DFT results

DFT-r2SCAN run on WCu₂Te₄ in #217 finished: net spin moment = 0.0 μ_B/atom
r²SCANh run on Mo₇OsMg₂₄N₃₂ in #8 (remark: the magnetic order is undecided) finished: net spin moment = 0.0 μ_B/atom
DFT-HSE06 run on Ba3Hf2Nb2O12 in Pn-3m finished: net spin moment = 0.0 μ_B/atom
DFT-r2SCAN run on CsTa18Nb4S4 in P4/mmm finished: net spin moment = 0.0 μ_B/atom
DFT-r2SCAN run on defect chalcopyrite Ga₂HgS₄ finished: net spin moment = 0.0 μ_B/atom
DFT-r2SCAN run on AgCu3Mo2Te8 in C2 finished: net spin moment = 0.0 μ_B/atom
DFT-r2SCAN run on Zn5Se4S in R3m finished: net spin moment = 0.0 μ_B/atom
DFT-r2SCAN run on AlPtCa in #62 finished: net spin moment = 0.0 μ_B/atom
rev-vdW-DF2 run on SnCaF₆ in #148 finished: net spin moment = 0.0 μ_B/atom
DFT-r2SCAN run on Au₈PdRh₆Ru₉ in #157 finished: net spin moment = 0.0 μ_B/atom
r²SCAN+rVV10 run on Al₃Zn₁₁Ag₂ in #187 finished: net spin moment = 0.0 μ_B/atom
r²SCAN+rVV10 run on HfTe in R-3m finished: net spin moment = 0.0 μ_B/atom
DFT-r2SCAN run on Au₂TbCa₃As₄ in #166 (remark: 4f moments left out) finished: net spin moment = 0.0 μ_B/atom
r²SCAN+rVV10 run on Ba4Fe6O12(SeO4) in I-43m finished: net spin moment = 0.0 μ_B/atom
DFT-HSE06 run on TiCu₄S₄ in #215 finished: net spin moment = 0.0 μ_B/atom
r²SCAN+rVV10 run on In₄GeTe₃Se in #205 finished: net spin moment = 0.0 μ_B/atom
DFT-r2SCAN run on AlF3 in Cmcm finished: net spin moment = 0.0 μ_B/atom
DFT-r2SCAN run on Mg₅Sb₄O₁₅ in #1 finished: net spin moment = 0.0 μ_B/atom
DFT-r2SCAN run on PbPd₂Ho in #225 (remark: 4f moments left out) finished: net spin moment = 0.0 μ_B/atom
DFT-r2SCAN run on Sr3LaSc8O16 in Pm finished: net spin moment = 0.0 μ_B/atom
r²SCAN+rVV10 run on TaBa₂As₃ in #62 finished: net spin moment = 0.0 μ_B/atom
DFT-r2SCAN run on PdTe₂ in #205 finished: net spin moment = 0.0 μ_B/atom
DFT-r2SCAN run on Ni₅Ca in #216 finished: net spin moment = 0.5 μ_B/atom
r²SCAN0 run on MgO in Pm-3m finished: net spin moment = 0.0 μ_B/atom
DFT-r2SCAN run on CsSr3Ge4 in Pmmn finished: net spin moment = 0.0 μ_B/atom
DFT-r2SCAN run on TiLaN₂ in #59 finished: net spin moment = 0.0 μ_B/atom
DFT-r2SCAN run on SnCs₂F₄ in #63 finished: net spin moment = 0.0 μ_B/atom
DFT-r2SCAN run on Au₂CdO₄ in #70 finished: net spin moment = 0.0 μ_B/atom
r²SCANh run on ordered Rb₄Hf₀.₁₂₅Ti₀.₈₇₅O₄ in #1 finished: net spin moment = 0.0 μ_B/atom
HSE06+D3 run on TlBi2In3S9 in P21/m finished: net spin moment = 0.0 μ_B/atom
DFT-r2SCAN run on VAlZn₂N₄ in #82 finished: net spin moment = 0.0 μ_B/atom
r²SCAN+rVV10 run on Al₂SrTe₄ in #70 finished: net spin moment = 0.0 μ_B/atom